PBEsol predicts that SnSi2GeO8 [P1] has a direction-averaged optical dielectric constant of 2.743 and an isotropically averaged refractive index n(λ → ∞) of 1.656.